First-principles data

We ran DFT (LDA) on a neutral Se self-interstitial in Sb4SSeTe4 (R3m, #160) (40-atom cell) and found that its computed HOMO-LUMO gap is 0.000 eV. When Ga5AlAs3Sb3 (Pm, #6) is calculated with DFT-r2SCAN, the computed HOMO-LUMO gap is 0.000 eV.